Computed values

the elementary step SiCl<sub>3</sub>* + * → SiCl<sub>2</sub>* + Cl* on Mo(111) was studied in harmonic transition-state theory on r2SCAN+rVV10//rev-vdW-DF2 (remark: the same calculation in rev-vdW-DF2 missed its lab check on barriers; further bonds break past the saddle), where its log10 of the forward rate constant in s⁻¹ (200 °C) equals 9.9, its log10 of the forward rate constant in s⁻¹ (300 °C) equals 10.4, its log10 of the forward rate constant in s⁻¹ (400 °C) equals 10.8 and its log10 of the backward rate constant in s⁻¹ (300 °C, per site at unit coverages) equals 3.4.

the reaction cyclo[CH(O)CH2CH2CHCHCH2CH2CH]* → cyclo[CCH2CH2CHCH(O)CH2CH2CH]* + H* on Ir(211) was studied in harmonic transition-state theory on RPBE//rev-vdW-DF2, where its log10 of the forward rate constant in s⁻¹ (200 °C) equals 12.7, its log10 of the forward rate constant in s⁻¹ (300 °C) equals 12.8, its log10 of the forward rate constant in s⁻¹ (400 °C) equals 12.8 and its log10 of the backward rate constant in s⁻¹ (300 °C, per site at unit coverages) equals 6.2.

CH<sub>2</sub>CCH* → CHCCH* + H* on Ni/Si-terminated NiSi(111) was studied in harmonic transition-state theory on optB88-vdW//rev-vdW-DF2 (remark: the same calculation in rev-vdW-DF2 missed its lab check on barriers), where its log10 of the forward rate constant in s⁻¹ (200 °C) equals 0.8, its log10 of the forward rate constant in s⁻¹ (300 °C) equals 2.9, its log10 of the forward rate constant in s⁻¹ (400 °C) equals 4.4 and its log10 of the backward rate constant in s⁻¹ (300 °C, per site at unit coverages) equals 1.5.

Within harmonic transition-state theory on rev-vdW-DF2, the elementary step CH<sub>3</sub>C(CH<sub>3</sub>)OH* + * → CH<sub>3</sub>C(CH<sub>3</sub>)O* + H* on Ni(111) (remark: this method missed its lab check on barriers) is found to have a log10 of the forward rate constant in s⁻¹ (200 °C) of 8.1, a log10 of the forward rate constant in s⁻¹ (300 °C) of 9.0, a log10 of the forward rate constant in s⁻¹ (400 °C) of 9.7 and a log10 of the backward rate constant in s⁻¹ (300 °C, per site at unit coverages) of 3.2.

CH<sub>3</sub>N(C)CH<sub>2</sub>* + O* → CH<sub>3</sub>N(C)CH* + OH* on Ru(0001) was studied in harmonic transition-state theory on rev-vdW-DF2 (remark: this method missed its lab check on barriers), where its log10 of the forward rate constant in s⁻¹ (200 °C, per site at unit coverages) equals -2.2, its log10 of the forward rate constant in s⁻¹ (300 °C, per site at unit coverages) equals 0.5, its log10 of the forward rate constant in s⁻¹ (400 °C, per site at unit coverages) equals 2.4 and its log10 of the backward rate constant in s⁻¹ (300 °C, per site at unit coverages) equals 5.6.

surface decomposition of CH<sub>2</sub>NH* to CHNH* + H* on the Al termination of θ-CuAl<sub>2</sub>(001) was studied in harmonic transition-state theory on rev-vdW-DF2 (remark: this method missed its lab check on barriers), where its log10 of the forward rate constant in s⁻¹ (200 °C) equals -0.3, its log10 of the forward rate constant in s⁻¹ (300 °C) equals 2.2, its log10 of the forward rate constant in s⁻¹ (400 °C) equals 3.9, its log10 of the backward rate constant in s⁻¹ (300 °C, per site at unit coverages) equals 7.7 and its log10 of the reaction probability per collision from the gas (300 °C) equals 0.0.

splitting of chemisorbed PH<sub>2</sub> into adsorbed PH and a hydrogen adatom on Si-terminated MoSi<sub>2</sub>(112) with the tetragonal structure was studied in harmonic transition-state theory on r2SCAN+rVV10//rev-vdW-DF2 (remark: the same calculation in rev-vdW-DF2 missed its lab check on barriers), where its log10 of the forward rate constant in s⁻¹ (200 °C) equals 6.8, its log10 of the forward rate constant in s⁻¹ (300 °C) equals 7.7, its log10 of the forward rate constant in s⁻¹ (400 °C) equals 8.4 and its log10 of the backward rate constant in s⁻¹ (300 °C, per site at unit coverages) equals 3.5.

Within harmonic transition-state theory on rev-vdW-DF2, the reaction Al(C2H5)(Cp)* → Al(Cp)* + C2H5* on Al/Ir-terminated IrAl(110) (remark: this method missed its lab check on barriers; no saddle, as the path falls straight to the products) is found to have a log10 of the forward rate constant in s⁻¹ (200 °C) of -0.3, a log10 of the forward rate constant in s⁻¹ (300 °C) of 2.2, a log10 of the forward rate constant in s⁻¹ (400 °C) of 4.0 and a log10 of the backward rate constant in s⁻¹ (300 °C, per site at unit coverages) of 4.4.

Within harmonic transition-state theory on RPBE//rev-vdW-DF2, the reaction Ni(tmeda)Cl2* → Ni(tmeda)Cl* + Cl* on Ni-terminated δ-Ni2Si(100) (axes b < a < c) (tmeda: tetramethylethylenediamine) (remark: may be bound too weakly, as this method favours another spin) is found to have a log10 of the forward rate constant in s⁻¹ (200 °C) of 10.9, a log10 of the forward rate constant in s⁻¹ (300 °C) of 11.3, a log10 of the forward rate constant in s⁻¹ (400 °C) of 11.7, a log10 of the backward rate constant in s⁻¹ (300 °C, per site at unit coverages) of 2.5 and a log10 of the reaction probability per collision from the gas (300 °C) of -0.1.

Within harmonic transition-state theory on RPBE//rev-vdW-DF2, the elementary step Ir(CH<sub>2</sub>CHCH<sub>2</sub>)(CO)<sub>3</sub>* → Ir(CH<sub>2</sub>CCH<sub>2</sub>)(CO)<sub>3</sub>* + H* on the Si-terminated (011) surface of IrSi (axes b < a < c) is found to have a log10 of the forward rate constant in s⁻¹ (200 °C) of -0.5, a log10 of the forward rate constant in s⁻¹ (300 °C) of 1.9, a log10 of the forward rate constant in s⁻¹ (400 °C) of 3.7, a log10 of the backward rate constant in s⁻¹ (300 °C, per site at unit coverages) of 0.2 and a log10 of the reaction probability per collision from the gas (300 °C) of -10.1.

Within harmonic transition-state theory on optB88-vdW//rev-vdW-DF2, the Hf(NH<sub>2</sub>)I* + H* → Hf(NH<sub>2</sub>)* + HI* step on the (100) surface of HfN with mixed Hf/N termination (remark: the same calculation in rev-vdW-DF2 missed its lab check on barriers; the program warned about an electronic state; close to its periodic image, so may depend on the cell's size; freeing the products takes more than this barrier; probably too high; only an estimate, as no saddle converged; a reactant or product has no intact minimum) is found to have a log10 of the forward rate constant in s⁻¹ (200 °C, per site at unit coverages) of -15.4, a log10 of the forward rate constant in s⁻¹ (300 °C, per site at unit coverages) of -10.3 and a log10 of the forward rate constant in s⁻¹ (400 °C, per site at unit coverages) of -6.6.

the elementary step CH<sub>2</sub>NH* + * → CHNH* + H* on Rh(111) was studied in harmonic transition-state theory on optB88-vdW//rev-vdW-DF2 (remark: the same calculation in rev-vdW-DF2 missed its lab check on barriers), where its log10 of the forward rate constant in s⁻¹ (200 °C) equals 8.6, its log10 of the forward rate constant in s⁻¹ (300 °C) equals 9.4, its log10 of the forward rate constant in s⁻¹ (400 °C) equals 10.0, its log10 of the backward rate constant in s⁻¹ (300 °C, per site at unit coverages) equals 6.8 and its log10 of the reaction probability per collision from the gas (300 °C) equals 0.0.

Within harmonic transition-state theory on r2SCAN+rVV10//rev-vdW-DF2, the reaction Cu(C2H4)* → Cu* + C2H4* on Cu(111) (remark: the same calculation in rev-vdW-DF2 missed its lab check on barriers) is found to have a log10 of the forward rate constant in s⁻¹ (200 °C) of 3.7, a log10 of the forward rate constant in s⁻¹ (300 °C) of 5.4, a log10 of the forward rate constant in s⁻¹ (400 °C) of 6.6 and a log10 of the backward rate constant in s⁻¹ (300 °C, per site at unit coverages) of 10.9.

the reaction CH* → C* + H* on N-terminated ε-TaN(10-11) was studied in harmonic transition-state theory on optB88-vdW//rev-vdW-DF2 (remark: the same calculation in rev-vdW-DF2 missed its lab check on barriers), where its log10 of the forward rate constant in s⁻¹ (200 °C) equals -5.8, its log10 of the forward rate constant in s⁻¹ (300 °C) equals -2.5, its log10 of the forward rate constant in s⁻¹ (400 °C) equals -0.1 and its log10 of the backward rate constant in s⁻¹ (300 °C, per site at unit coverages) equals 1.8.

SiClI(a) → SiCl(a) + I(a) on the Si-terminated (111) face of TiSi<sub>2</sub>, Strukturbericht C54 was studied in harmonic transition-state theory on r2SCAN+rVV10//rev-vdW-DF2 (remark: the same calculation in rev-vdW-DF2 missed its lab check on barriers), where its log10 of the forward rate constant in s⁻¹ (200 °C) equals 6.8, its log10 of the forward rate constant in s⁻¹ (300 °C) equals 7.8, its log10 of the forward rate constant in s⁻¹ (400 °C) equals 8.6 and its log10 of the backward rate constant in s⁻¹ (300 °C, per site at unit coverages) equals 7.1.

the reaction AlCpCl* → Al(Cp)* + Cl* on Al-terminated Al3Ti(110) was studied in harmonic transition-state theory on optB88-vdW//rev-vdW-DF2 (remark: the same calculation in rev-vdW-DF2 missed its lab check on barriers), where its log10 of the forward rate constant in s⁻¹ (200 °C) equals 9.4, its log10 of the forward rate constant in s⁻¹ (300 °C) equals 10.0, its log10 of the forward rate constant in s⁻¹ (400 °C) equals 10.4 and its log10 of the backward rate constant in s⁻¹ (300 °C, per site at unit coverages) equals 12.1.

Within harmonic transition-state theory on rev-vdW-DF2, Al(CH<sub>3</sub>)Cl* → Al(CH<sub>3</sub>)* + Cl* on Al/Ni-terminated NiAl(110) (remark: this method missed its lab check on barriers; no saddle was found on the path) is found to have a log10 of the forward rate constant in s⁻¹ (200 °C) of 9.0, a log10 of the forward rate constant in s⁻¹ (300 °C) of 9.8 and a log10 of the forward rate constant in s⁻¹ (400 °C) of 10.4.

the surface reaction MoO(NH<sub>2</sub>)(OH)(ads) → MoO(NH<sub>2</sub>)(ads) + OH(ads) on Mo/N-terminated β-Mo<sub>2</sub>N(001) was studied in harmonic transition-state theory on RPBE//rev-vdW-DF2, where its log10 of the forward rate constant in s⁻¹ (200 °C) equals 9.5, its log10 of the forward rate constant in s⁻¹ (300 °C) equals 10.2, its log10 of the forward rate constant in s⁻¹ (400 °C) equals 10.7 and its log10 of the backward rate constant in s⁻¹ (300 °C, per site at unit coverages) equals 10.4.

splitting of chemisorbed SiHF<sub>2</sub> into adsorbed SiF<sub>2</sub> and a hydrogen adatom on Si-terminated WSi<sub>2</sub>(112) with the tetragonal structure was studied in harmonic transition-state theory on optB88-vdW//rev-vdW-DF2 (remark: the same calculation in rev-vdW-DF2 missed its lab check on barriers), where its log10 of the forward rate constant in s⁻¹ (200 °C) equals 5.4, its log10 of the forward rate constant in s⁻¹ (300 °C) equals 6.5, its log10 of the forward rate constant in s⁻¹ (400 °C) equals 7.3 and its log10 of the backward rate constant in s⁻¹ (300 °C, per site at unit coverages) equals 5.3.

the reaction Ru(chd)(CO)3* → Ru(cyclo[CH2CHCHCHCHCH])(CO)3* + H* on Ru/Si-terminated CsCl-type RuSi(110) (chd: 1,3-cyclohexadiene) was studied in harmonic transition-state theory on RPBE//rev-vdW-DF2 (remark: the barrier may be too low, as DFT didn't follow the whole path; the reactant is unbound in this method, so this means little), where its log10 of the forward rate constant in s⁻¹ (200 °C) equals 3.4, its log10 of the forward rate constant in s⁻¹ (300 °C) equals 5.2 and its log10 of the forward rate constant in s⁻¹ (400 °C) equals 6.4.

Within harmonic transition-state theory on r2SCAN+rVV10//rev-vdW-DF2, the reaction CHCHCHCHCH* → CHCHCHCCH* + H* on Co/Si-terminated CoSi(100) (remark: the same calculation in rev-vdW-DF2 missed its lab check on barriers; the slab's lower magnetic state isn't used) is found to have a log10 of the forward rate constant in s⁻¹ (200 °C) of 4.8, a log10 of the forward rate constant in s⁻¹ (300 °C) of 6.3, a log10 of the forward rate constant in s⁻¹ (400 °C) of 7.3 and a log10 of the backward rate constant in s⁻¹ (300 °C, per site at unit coverages) of 9.3.

the reaction AlCpCl2* → AlCpCl* + Cl* on Al/Rh-terminated RhAl(110) was studied in harmonic transition-state theory on rev-vdW-DF2 (remark: this method missed its lab check on barriers), where its log10 of the forward rate constant in s⁻¹ (200 °C) equals 10.1, its log10 of the forward rate constant in s⁻¹ (300 °C) equals 10.5, its log10 of the forward rate constant in s⁻¹ (400 °C) equals 10.8, its log10 of the backward rate constant in s⁻¹ (300 °C, per site at unit coverages) equals 9.6 and its log10 of the reaction probability per collision from the gas (300 °C) equals 0.0.

HCl* dissociation to Cl* and H* on the Al-terminated RuAl(100) surface was studied in harmonic transition-state theory on rev-vdW-DF2 (remark: this method missed its lab check on barriers; no saddle was found on the path), where its log10 of the forward rate constant in s⁻¹ (200 °C) equals 11.8, its log10 of the forward rate constant in s⁻¹ (300 °C) equals 12.2, its log10 of the forward rate constant in s⁻¹ (400 °C) equals 12.6, its log10 of the backward rate constant in s⁻¹ (300 °C, per site at unit coverages) equals -3.0 and its log10 of the reaction probability per collision from the gas (300 °C) equals -0.1.

the reaction WF6* + BH2* → WF5* + BH2F* on W(110) was studied in harmonic transition-state theory on r2SCAN+rVV10//rev-vdW-DF2 (remark: the same calculation in rev-vdW-DF2 missed its lab check on barriers; an adsorbed state has a lower form, perhaps behind a barrier; the path may rise further; only an estimate, as no saddle converged; further bonds break past the saddle), where its log10 of the forward rate constant in s⁻¹ (200 °C, per site at unit coverages) equals 7.0, its log10 of the forward rate constant in s⁻¹ (300 °C, per site at unit coverages) equals 7.8 and its log10 of the forward rate constant in s⁻¹ (400 °C, per site at unit coverages) equals 8.4.

Within harmonic transition-state theory on optB88-vdW//rev-vdW-DF2, the reaction SiHCl* → SiCl* + H* on Si-terminated Mo3Si(110) (remark: the same calculation in rev-vdW-DF2 missed its lab check on barriers) is found to have a log10 of the forward rate constant in s⁻¹ (200 °C) of 10.3, a log10 of the forward rate constant in s⁻¹ (300 °C) of 10.8 and a log10 of the forward rate constant in s⁻¹ (400 °C) of 11.2.

Within harmonic transition-state theory on RPBE//rev-vdW-DF2, surface decomposition of CH<sub>2</sub>CNH* to CH<sub>2</sub>CN* + H* on the Si termination of NiSi<sub>2</sub>(111) is found to have a log10 of the forward rate constant in s⁻¹ (200 °C) of -0.6, a log10 of the forward rate constant in s⁻¹ (300 °C) of 1.9, a log10 of the forward rate constant in s⁻¹ (400 °C) of 3.8, a log10 of the backward rate constant in s⁻¹ (300 °C, per site at unit coverages) of 1.5 and a log10 of the reaction probability per collision from the gas (300 °C) of -7.4.

the reaction NH* → H* + N* on Si-terminated ZrSi2(021) (axes c < a < b) was studied in harmonic transition-state theory on rev-vdW-DF2 (remark: this method missed its lab check on barriers), where its log10 of the forward rate constant in s⁻¹ (200 °C) equals -0.4, its log10 of the forward rate constant in s⁻¹ (300 °C) equals 2.0, its log10 of the forward rate constant in s⁻¹ (400 °C) equals 3.7 and its log10 of the backward rate constant in s⁻¹ (300 °C, per site at unit coverages) equals 1.6.

Within harmonic transition-state theory on optB88-vdW//rev-vdW-DF2, the dissociation of adsorbed Al(N(CH<sub>3</sub>)<sub>2</sub>)2(Cp) into adsorbed Al(N(CH<sub>3</sub>)<sub>2</sub>)2 and adsorbed Cp on Al/Co-terminated CoAl(110) (remark: the same calculation in rev-vdW-DF2 missed its lab check on barriers; the program warned about an electronic state) is found to have a log10 of the forward rate constant in s⁻¹ (200 °C) of 8.8, a log10 of the forward rate constant in s⁻¹ (300 °C) of 9.7 and a log10 of the forward rate constant in s⁻¹ (400 °C) of 10.3.